## YPt2In5 [Immm]
r2SCAN results
number of electrons in occupied 4d states per Y atom: 1.8
occupied Y 4d band centre relative to E_F: -2.54 eV
number of electrons in occupied 5d states per Pt atom: 9.0
occupied Pt 5d band centre relative to E_F: -3.61 eV
number of electrons in occupied 5s states per In atom: 1.0
occupied In 5s band centre relative to E_F: -6.14 eV

## MgZn13 [Fm-3c]
r2SCAN results
number of electrons in occupied 3d states per Zn atom: 10
occupied Zn 3d band centre relative to E_F: -8.12 eV

## MgZr3Pd12 [P4/mmm]
r2SCAN results
number of electrons in occupied 4d states per Zr atom: 2.8
occupied Zr 4d band centre relative to E_F: -3.15 eV
number of electrons in occupied 4d states per Pd atom: 9.3
occupied Pd 4d band centre relative to E_F: -2.99 eV

## BaAu4Ge12 [Im-3]
r2SCAN results
number of electrons in occupied 4p states per Ge atom: 2.7
occupied Ge 4p band centre relative to E_F: -3.20 eV

## LiClO4 (lithium perchlorate) [Pnma]
r2SCAN results
number of electrons in occupied 3p states per Cl atom: 1.4
band center ε_3p − E_VBM of occupied Cl states: -7.41 eV
number of electrons in occupied 2p states per O atom: 4.7
band center ε_2p − E_VBM of occupied O states: -2.83 eV

## Ge2InRh5Sc2 [P4/mbm]
r2SCAN results
number of electrons in occupied 5p states per In atom: 2.2
occupied In 5p band centre relative to E_F: -3.26 eV
number of electrons in occupied 4s states per Ge atom: 1.3
occupied Ge 4s band centre relative to E_F: -10.26 eV
number of electrons in occupied 4p states per Ge atom: 2.8
occupied Ge 4p band centre relative to E_F: -4.62 eV

## DyKMo2O8 [Pbcn]
r2SCAN results
number of electrons in occupied 3p states per K atom: 6.0
band center ε_3p − E_VBM of occupied K states: -10.81 eV
number of electrons in occupied 5d states per Dy atom: 1.1
band center ε_5d − E_VBM of occupied Dy states: -2.95 eV
number of electrons in occupied 4d states per Mo atom: 3.4
band center ε_4d − E_VBM of occupied Mo states: -3.76 eV

## Cs2IrO12Pa3 [C2/m]
r2SCAN results
number of electrons in occupied 5p states per Cs atom: 6.0
band center ε_5p − E_VBM of occupied Cs states: -7.19 eV
number of electrons in occupied 6d states per Pa atom: 1.6
band center ε_6d − E_VBM of occupied Pa states: -3.07 eV
number of electrons in occupied 5f states per Pa atom: 1.5
band center ε_5f − E_VBM of occupied Pa states: -1.88 eV

## YScCu2As4 [P4mm]
r2SCAN results
number of electrons in occupied 4d states per Y atom: 2.2
number of electrons in occupied 3d states per Sc atom: 1.9
occupied Sc 3d band centre relative to E_F: -2.45 eV
number of electrons in occupied 3d states per Cu atom: 9.7
occupied Cu 3d band centre relative to E_F: -3.09 eV
number of electrons in occupied 4s states per As atom: 1.6

## Fr2Ni3Se4 [Fmmm]
r2SCAN+rVV10 results
number of electrons in occupied 3d states per Ni atom: 8.8
band center ε_3d − E_VBM of occupied Ni states: -1.39 eV
number of electrons in occupied 4p states per Se atom: 4.7
band center ε_4p − E_VBM of occupied Se states: -3.41 eV

## Bi3Pt4SnSr2 [P-4m2]
r2SCAN+rVV10 results
number of electrons in occupied 5d states per Pt atom: 9.2
occupied Pt 5d band centre relative to E_F: -3.29 eV
number of electrons in occupied 5s states per Sn atom: 1.6
occupied Sn 5s band centre relative to E_F: -7.62 eV
number of electrons in occupied 5p states per Sn atom: 2.9
occupied Sn 5p band centre relative to E_F: -3.20 eV

## Li3PaSe4 [P2/c]
r2SCAN results
number of electrons in occupied 6d states per Pa atom: 2.8
number of electrons in occupied 5f states per Pa atom: 1.7
band center ε_5f − E_VBM of occupied Pa states: -1.05 eV
number of electrons in occupied 4p states per Se atom: 4.7
band center ε_4p − E_VBM of occupied Se states: -1.65 eV

## LiAgInF5 [C2/c]
r2SCAN results
number of electrons in occupied 4d states per Ag atom: 10
band center ε_4d − E_VBM of occupied Ag states: -0.59 eV
number of electrons in occupied 5s states per In atom: 0.4
band center ε_5s − E_VBM of occupied In states: -6.36 eV
number of electrons in occupied 5p states per In atom: 0.5
band center ε_5p − E_VBM of occupied In states: -4.67 eV

## C4H10Cl2N2NiO2 [P21/c]
r2SCAN+rVV10 results
number of electrons in occupied 2p states per N atom: 3.6
band center ε_2p − E_VBM of occupied N states: -4.14 eV
number of electrons in occupied 1s states per H atom: 0.5
band center ε_1s − E_VBM of occupied H states: -5.97 eV
number of electrons in occupied 3d states per Ni atom: 8.3
band center ε_3d − E_VBM of occupied Ni states: -1.31 eV

## Pd5Ag2Sb [I4/mmm]
r2SCAN results
number of electrons in occupied 5p states per Sb atom: 3.1
occupied Sb 5p band centre relative to E_F: -4.96 eV

## Rb2Sc2Te6Zr [C2/m]
r2SCAN+rVV10 results
number of electrons in occupied 4p states per Rb atom: 6.0
band center ε_4p − E_VBM of occupied Rb states: -11.86 eV
number of electrons in occupied 3d states per Sc atom: 1.7
number of electrons in occupied 4d states per Zr atom: 2.7
number of electrons in occupied 5s states per Te atom: 1.8
band center ε_5s − E_VBM of occupied Te states: -10.72 eV

## NH4CdBr3 [Pnma]
r2SCAN+rVV10 results
number of electrons in occupied 2p states per N atom: 4.2
band center ε_2p − E_VBM of occupied N states: -8.02 eV
number of electrons in occupied 1s states per H atom: 0.5
band center ε_1s − E_VBM of occupied H states: -8.02 eV
number of electrons in occupied 4d states per Cd atom: 10
band center ε_4d − E_VBM of occupied Cd states: -6.99 eV

## Eu3Pt7B2 [R-3m]
r2SCAN results
number of electrons in occupied 5d states per Eu atom: 1.7
occupied Eu 5d band centre relative to E_F: -3.34 eV
number of electrons in occupied 4f states per Eu atom: 6.8
occupied Eu 4f band centre relative to E_F: -0.24 eV
number of electrons in occupied 5d states per Pt atom: 8.9
occupied Pt 5d band centre relative to E_F: -3.74 eV

## Ir4O19Sr7 [P-1]
r2SCAN results
number of electrons in occupied 5d states per Ir atom: 6.0
band center ε_5d − E_VBM of occupied Ir states: -5.18 eV
number of electrons in occupied 2p states per O atom: 5.0
band center ε_2p − E_VBM of occupied O states: -3.04 eV

## IrPd2S2 [Ibam]
r2SCAN results
number of electrons in occupied 5d states per Ir atom: 7.7
occupied Ir 5d band centre relative to E_F: -4.20 eV
number of electrons in occupied 4d states per Pd atom: 9.2
occupied Pd 4d band centre relative to E_F: -3.03 eV
number of electrons in occupied 3p states per S atom: 4.3
occupied S 3p band centre relative to E_F: -5.86 eV

## In7SnSr2 [P-4m2]
r2SCAN results
number of electrons in occupied 5s states per In atom: 1.1
occupied In 5s band centre relative to E_F: -5.94 eV
number of electrons in occupied 5p states per In atom: 2.3
occupied In 5p band centre relative to E_F: -3.16 eV
number of electrons in occupied 5s states per Sn atom: 1.5
occupied Sn 5s band centre relative to E_F: -7.24 eV

## AlAmO5Ra2 [P2_1]
r2SCAN results
number of electrons in occupied 3p states per Al atom: 0.7
band center ε_3p − E_VBM of occupied Al states: -4.93 eV
number of electrons in occupied 6d states per Am atom: 1.3
band center ε_6d − E_VBM of occupied Am states: -4.53 eV
number of electrons in occupied 5f states per Am atom: 6.3
band center ε_5f − E_VBM of occupied Am states: -0.73 eV

## AsAu2BiNa4 [Amm2]
r2SCAN results
number of electrons in occupied 5d states per Au atom: 9.8
band center ε_5d − E_VBM of occupied Au states: -4.09 eV
number of electrons in occupied 6s states per Bi atom: 1.8
band center ε_6s − E_VBM of occupied Bi states: -10.59 eV
number of electrons in occupied 6p states per Bi atom: 4.3
band center ε_6p − E_VBM of occupied Bi states: -1.69 eV

## C15H15NO [P2_1]
r2SCAN+rVV10 results
number of electrons in occupied 2p states per N atom: 3.8
band center ε_2p − E_VBM of occupied N states: -3.68 eV

## C22H26Br2CuN2O4 [P-1]
r2SCAN+rVV10 results
number of electrons in occupied 2p states per C atom: 2.8
band center ε_2p − E_VBM of occupied C states: -5.11 eV
number of electrons in occupied 2p states per O atom: 4.6
band center ε_2p − E_VBM of occupied O states: -4.92 eV
number of electrons in occupied 4p states per Br atom: 5.0
band center ε_4p − E_VBM of occupied Br states: -3.08 eV

## AlTi6Zn5 [Cmmm]
r2SCAN results
number of electrons in occupied 3d states per Ti atom: 3.2
occupied Ti 3d band centre relative to E_F: -1.56 eV
number of electrons in occupied 3d states per Zn atom: 9.9
occupied Zn 3d band centre relative to E_F: -7.49 eV
number of electrons in occupied 3p states per Al atom: 2.9
occupied Al 3p band centre relative to E_F: -2.89 eV

## Bi5O7F [P-1]
r2SCAN+rVV10 results
number of electrons in occupied 6s states per Bi atom: 1.7
band center ε_6s − E_VBM of occupied Bi states: -8.17 eV
number of electrons in occupied 6p states per Bi atom: 1.4
band center ε_6p − E_VBM of occupied Bi states: -3.35 eV
number of electrons in occupied 2p states per O atom: 5.0
band center ε_2p − E_VBM of occupied O states: -2.36 eV

## CRh3Tb [Pm-3m]
r2SCAN results
number of electrons in occupied 5d states per Tb atom: 2.0
occupied Tb 5d band centre relative to E_F: -3.35 eV
number of electrons in occupied 4d states per Rh atom: 8.1
occupied Rh 4d band centre relative to E_F: -2.99 eV
number of electrons in occupied 2p states per C atom: 3.1
occupied C 2p band centre relative to E_F: -5.97 eV

## AgGeSc [P-6m2]
r2SCAN results
number of electrons in occupied 4p states per Ge atom: 3.3
occupied Ge 4p band centre relative to E_F: -3.45 eV

## Cu3Ga5La2 [P-4m2]
r2SCAN results
number of electrons in occupied 5d states per La atom: 2.2
occupied La 5d band centre relative to E_F: -2.23 eV
number of electrons in occupied 4f states per La atom: 0.1
occupied La 4f band centre relative to E_F: -1.71 eV
number of electrons in occupied 3d states per Cu atom: 9.7
occupied Cu 3d band centre relative to E_F: -3.11 eV

## C3H9F6N3O2V2 [P222_1]
r2SCAN+U+rVV10 results
number of electrons in occupied 3d states per V atom: 2.9
band center ε_3d − E_VBM of occupied V states: -3.21 eV
number of electrons in occupied 2p states per C atom: 2.7
band center ε_2p − E_VBM of occupied C states: -5.53 eV
number of electrons in occupied 2p states per O atom: 4.6
band center ε_2p − E_VBM of occupied O states: -3.01 eV

## C13H6O4S5 [Cm]
r2SCAN+rVV10 results
number of electrons in occupied 3p states per S atom: 3.8
band center ε_3p − E_VBM of occupied S states: -3.47 eV